DFT results

SiO$_{2}$(101) in the α-cristobalite structure, with 2.4 trimethylsilyl ether (OSiMe3) groups and 2.4 OH per nm², reaction O-H* + AlMe3 → O-AlMe2* + CH4 (first ligand exchange), 1.63 nm² cell | HSE06-D3(BJ)//r2SCAN+rVV10 | theoretical HOMO–LUMO gap of the thin slab before reaction (including surface states) 6.73 eV | ε$_{HOMO}$ of the starting slab relative to the vacuum level -7.51 eV | slab LUMO energy relative to vacuum before the reaction step -0.79 eV | theoretical E$_{LUMO}$ − E$_{HOMO}$ of the thin slab in the TS configuration (surface states counted) 5.92 eV | theoretical electronic gap of the thin slab model with its surface states following the reaction and release of any volatile product 6.12 eV | top of the slab's occupied states referenced to vacuum after the step once any gaseous product has left -6.85 eV
antipolar orthorhombic (Pbca) Hf0.25Zr0.75O2 with Ca on 3.12% of the cation sites and compensating vacancies on 1.56% of the O sites, stress-free, one quasi-random Zr24Hf7CaO63 cell | HSE06 on r2SCAN+rVV10 geometries (remark: not checked against measurements) | ΔE$_{HOMO}$ relative to the polar Pca2_1 phase, aligned at the anions -0.11 eV | E$_{CBM}$ − E$_{CBM}$(polar Pca21 phase), aligned at the anions 0.08 eV
bilayer of GaSe-type GaInS2 (S-In-Ga-S from the bottom) on PtSe2 midway between AbC AbbA and AbC BccB stacking, sites lettered from the bottom, anions in capitals, strained to a common lattice | r2SCAN+rVV10 (remark: not checked against measurements) | energy relative to AbC AbbA stacking 13.63 meV per unit cell | interlayer separation measured between the facing planes of atoms 3.221 Å | electrostatic potential of the top vacuum region relative to the bottom one 456.9 mV
bare Ir(111), ordered monolayer of the phosphonic acid C11H26NO3P (R-PO(OH)2 → RPO3H* + ½ H2, R = 11-aminoundecyl), 3.93 molecules per nm², 1 per cell | rev-vdW-DF2 (remark: this kind of calculation missed its lab check) | SAM thickness (uncoated surface's top atom to molecules' top atom, H atoms excluded) 13.3 Å
TiSi$_{2}$ (Fddd, No. 70), C54 structure, axes b < a < c, in hydrostatic tension | DFT-r2SCAN | Ti-Si bond length (most elongated bond) at an average linear strain of 0% 2.778 Å | Ti-Si bond length (most elongated bond) at an average linear strain of 0.8% 2.807 Å | Ti-Si bond length (most elongated bond) at an average linear strain of 2% 2.852 Å | Ti-Si bond length (most elongated bond) at an average linear strain of 4% 2.932 Å | Ti-Si bond length (most elongated bond) at an average linear strain of 6% 3.016 Å | Ti-Si bond length (most elongated bond) at an average linear strain of 8% 3.107 Å
gas-phase dissociative attachment (e + Cr(CO)$_{5}$(PF$_{3}$) → PF$_{3}$⁻ + Cr(CO)$_{5}$) | r2SCAN-D4//ωB97X-D3(BJ) (remark: not checked against measurements) | thermochemical threshold at 0 K 1.96 eV
association equilibrium [In(C$_{6}$H$_{4}$O$_{2}$)$_{2}$(H$_{2}$O)$_{2}$]⁻ + C$_{6}$H$_{4}$O$_{2}$²⁻ ⇌ [In(C$_{6}$H$_{4}$O$_{2}$)$_{3}$]³⁻ + 2 H$_{2}$O in water, ligand, in any protonation state: catecholate | r2SCAN-D4/SMD//B3LYP-D4 with no outer waters (remark: the same calculation in ωB97M-V/SMD missed its lab check; the method's mean absolute error on like measurements is 10.1 log units) | log10 of the complex formation constant at 25 °C 19.7
the reaction MoCl5* → MoCl4* + Cl* on Si-terminated Mo3Si(110) precovered with 5.9 CH3 per nm², 1.35 nm² cell | harmonic transition-state theory on rev-vdW-DF2 (remark: this method missed its lab check on clean surfaces' barriers; the layer rearranges into a higher form than its reference, and a lower one may exist; may be too fast, as any rise to the separated fragments isn't counted) | log10 of the forward rate coefficient in s⁻¹ at 200 °C 8.5 | log10 of the forward rate coefficient in s⁻¹ at 300 °C 9.3 | log10 of the forward rate coefficient in s⁻¹ at 400 °C 9.8 | log10 of the reactive sticking probability at 300 °C, assuming no blocking by the layer 0.0
HfO2 (Pca21), Mg on Hf's site next to Sc on Hf's site, in its lowest form at each charge | DFT-r2SCAN (remark: not checked against measurements) | P$_{min}$ (q = -1, E$_{F}$ at VBM), lowest principal value of the elastic dipole tensor P$_{ij}$ (P > 0 for expansion) -5.8 eV | intermediate principal double-force moment of the defect (elastic dipole, positive = expansive), charge -1, Fermi level at the top of the valence band 6.1 eV | maximum principal elastic dipole, charge -1, E$_{F}$ − E$_{VBM}$ = 0 (positive for expansion) 10.3 eV
the reaction CH2NCH2* → CH2NCH* + H* on Al-terminated Ni2Al3(10-11) | optB88-vdW//rev-vdW-DF2 (remark: the same calculation in rev-vdW-DF2 missed its lab check) | E$_{a}$ from the adsorbed reactant 0.74 eV
P21/c HfO$_{2}$ with 12.5% of the cations replaced by La and 6.25% by Mo, stress-free, one quasi-random Hf26La4Mo2O64 cell | DFT-HSE06 (remark: not checked against measurements; the monoclinic phase is strongly distorted) | mean optical dielectric constant 4.34
the gas-phase reaction Ru(EtCp)(dmpd) + Si(NH2)4 → Ru(dmpd)(NH2) + Si(NH2)3(cyclo[C(CH2CH3)CHCHCHCH]), second reactant: a molecular model of an amino group; surface modeled: silicon nitride; dmpd: 2,4-dimethylpentadienyl | r2SCAN-D4//ωB97X-D3(BJ) (remark: not checked against measurements; another of the model's groups binds in the highest saddle, which may lie too low; a lower saddle may exist) | H(TS) − ΣH(isolated starting reactants) at 298 K for step 2 of 2 on the singlet path 200.8 kJ/mol
Al(CH$_{3}$)$_{3}$Cl(ads) → Al(CH$_{3}$)$_{2}$Cl(ads) + CH$_{3}$(ads) on Mo(321) | harmonic transition-state theory on optB88-vdW//rev-vdW-DF2 (remark: the same calculation in rev-vdW-DF2 missed its lab check on barriers; no saddle, as the path falls straight to the products; further bonds break past the saddle) | log10 of the forward rate coefficient in s⁻¹ at 200 °C 11.5 | log10 of the forward rate coefficient in s⁻¹ at 300 °C 11.6 | log10 of the forward rate coefficient in s⁻¹ at 400 °C 11.6 | log10 of the reverse rate coefficient in s⁻¹ per surface site at 300 °C, for unit coverages of the reacting species -0.5
amorphous In-Zn oxide (In:Zn = 1:2), O atom (neighbours Zn at 1.97 Å (which has 4 O), Zn at 1.97 Å (5 O), In at 2.16 Å (5 O), In at 2.21 Å (5 O); 3.61 Å from the defect) at an O vacancy (charge +2; the missing O was bonded to 2 In and 2 Zn; nearest metals Zn at 2.1 Å, Zn at 2.3 Å, In at 2.4 Å, In at 2.4 Å and Zn at 2.8 Å), 1 eV broadening, energy scale calibrated to ZnO's measured peak | LAK with a full core hole on r2SCAN geometries (remark: such values missed their lab check; a learned potential made the glass; includes a lasting rearrangement of the glass) | rising-edge energy at 0.25 Mb in the O K-edge absorption spectrum 531.74 eV | O K-edge XAS centroid (528–548 eV) 538.28 eV | O K-edge XANES peak energy (peak 1 of 2) 535.4 eV | energy position of oxygen K-edge XANES peak 2 of 2 541.6 eV
hydrolytic cleavage of the silicon–germanium bond of the SiGe model compound SiH(OH)$_{2}$-GeH$_{3}$ by H$_{3}$O⁺ in aqueous acid, 3 further explicit waters, etchant at 1 mol/L, direct path with no adduct | ωB97M-V/SMD//B3LYP-D4 (remark: this method missed its lab check; probably too high, as the hydronium must stay beside the bond) | ΔE$_{el}$(separated reactants → reactant complex) -39.5 kJ/mol | electronic energy of the first transition state relative to the separated reactants (Si-O forms, Si-Ge breaks and H transfer) 58.0 kJ/mol | relative electronic energy of the bond-cleaved intermediate with a new group on the central atom (separated reactants as zero) 35.7 kJ/mol | electronic energy of the second saddle point (2 H transferred) relative to the separated-reactant asymptote 43.9 kJ/mol | electronic energy of the product complex relative to the isolated reactants -120.8 kJ/mol
interstitial B in amorphous Ni$_{50}$Ta$_{50}$, relaxed from the largest voids, mean over sites | DFT-r2SCAN (remark: this method missed its lab check; a learned potential made the glass; single hops understate the barrier to diffusion) | activation energy of the lowest-barrier elementary jump 1.09 eV